crystal	symmetry	system	method	remark	log10 D_d ∥ a (defect diffusivity in cm²/s, T = 300 °C)
palladium monosilicide	Pnma	V_Si	r²SCAN + transition-state theory with r²SCAN vibrations	this method missed its lab check on diffusion in compounds	-11.0